When SSbScTe2 [R3m] is calculated with PET-OMat-S+D3(BJ) (machine-learned potential), the bulk modulus is 39 GPa.

When Be3CdTe4 [P-43m] is calculated with SevenNet-l3i5 (machine-learned potential), the bulk modulus is 44 GPa.

When HfN3RuTi [P3m1] is calculated with PET-OMAD-S (machine-learned potential), the bulk modulus is 260 GPa.

We ran SevenNet-0 (machine-learned potential) on Ge4Ni3Pd [Pm] and found that its bulk modulus is 133 GPa.

We ran MACE-MPA-0 (machine-learned potential) on AsGd2O2 [I4/mmm] and found that its bulk modulus is 85 GPa.

We ran SevenNet-l3i5+D3(BJ) (machine-learned potential) on Li2GaAlGe2 [R3m] and found that its bulk modulus is 70 GPa.

When Pt (platinum) is calculated with DFT-PBE, the bulk modulus is 243 GPa. Experiment gives it a bulk modulus of 278.3 GPa (fcc).

We ran r2SCAN+D3(BJ) on chalcopyrite AgInS2 [I-42d] and found that its bulk modulus is 62 GPa. In experiments on AgInS2 (I-42d), the bulk modulus is 54.1 GPa (chalcopyrite).

We ran PET-OMat-S (machine-learned potential) on AlCo6Mo [P4/mmm] and found that its bulk modulus is 186 GPa.

When BaSrW2O8 [I-4] is calculated with DFT-PBEsol, the bulk modulus is 67 GPa.

We ran MACE-MPA-0 (machine-learned potential) on ordered Mg2Hf0.5Zr0.5O4 [C2/m] and found that its bulk modulus is 142 GPa.

When Ni2PdPt [Pmm2] is calculated with EAM (force field), the bulk modulus is 184 GPa.

We ran EAM (force field) on L12 Cu3Fe (remark: not the ground state) and found that its bulk modulus is 130 GPa.

When rock-salt magnesium sulfide [Fm-3m] is calculated with rev-vdW-DF2, the bulk modulus is 77 GPa. Experiment gives MgS (Fm-3m) a bulk modulus of 78.9 GPa.

We ran SevenNet-l3i5 (machine-learned potential) on Co4Mn3Ni [Amm2] and found that its bulk modulus is 195 GPa.

We ran PET-OMat-S (machine-learned potential) on N2NbTi [P2/m] and found that its bulk modulus is 270 GPa.

When B20 ruthenium monosilicide (at 4.5 GPa) is calculated with DFT-PBE, the bulk modulus is 232 GPa.

We ran PBE+D3 on BiS6Sb3 [R3m] and found that its bulk modulus is 33 GPa.

When ordered AlAs0.5Sb0.5 [P3m1] is calculated with PET-OMat-S (machine-learned potential), the bulk modulus is 57 GPa.

We ran MACE-MPA-0 (machine-learned potential) on MnVZn6 [P4/mmm] and found that its bulk modulus is 104 GPa.

When Mg6SSe3Te2 [P3m1] is calculated with PET-OMat-S+D3(BJ) (machine-learned potential), the bulk modulus is 46 GPa.

When hexagonal La2O3 [P-3m1] is calculated with DFT-r2SCAN, the bulk modulus is 122 GPa. When it is measured, the bulk modulus is 113 GPa (A-type hexagonal).

We ran PBE+D3(BJ) on Ge2CO2 [I-4m2] and found that its bulk modulus is 65 GPa.

When ordered Sn0.5Si0.5O2 [P-421m] (on the lattice of SnGeO4) is calculated with PET-MAD-S 1.6+D3(BJ) (machine-learned potential), the bulk modulus is 151 GPa.

When SSeTi [C2/m] (on the lattice of HfSSe) is calculated with PBE+D3(BJ), the bulk modulus is 12 GPa.

When ordered AgIn0.5Ga0.5O2 [P-6m2] is calculated with MACE-MPA-0 (machine-learned potential), the bulk modulus is 111 GPa.

We ran PET-MAD-S 1.6 (machine-learned potential) on LiGa2 [P6/mmm] and found that its bulk modulus is 49 GPa.

When HgFe2S4 [Fd-3m] is calculated with MACE-MPA-0 (machine-learned potential), the bulk modulus is 91 GPa.

When In4ClI3 [P3m1] is calculated with DFT (LDA), the bulk modulus is 20 GPa.

When In4AlP4Bi [Cm] is calculated with SevenNet-0 (machine-learned potential), the bulk modulus is 49 GPa.

We ran DFT-PBEsol on OsSe2 [Pnnm] and found that its bulk modulus is 163 GPa.

We ran DFT-PBE on Hf3O8Sn [P-43m] and found that its bulk modulus is 221 GPa.